Simulation summary

BaCu2Si (R-3m, no. 166) by HSE06 hybrid DFT (remark: without LO-TO splitting) → highest zone-center phonon frequency 289 cm⁻¹
C5Mo4SiW2 (P3m1, no. 156) by DFT (PBEsol) (remark: without LO-TO splitting) → highest zone-center phonon frequency 721 cm⁻¹
TeBr3 (Cm), at 1.5 GPa by rVV10 (remark: without LO-TO splitting) → highest zone-center phonon frequency 212 cm⁻¹
BaPdSiSr (R3m, no. 160) by DFT (PBEsol) (remark: without LO-TO splitting) → highest zone-center phonon frequency 274 cm⁻¹